crystal; space group; case; method; mean density of states in a window of roughly ±0.4 eV centred on E_F [states/eV per atom]
Co2NiSi6; No. 164; Si_{Co}^{0}, 36-atom cell; DFT-PBEsol; 0.225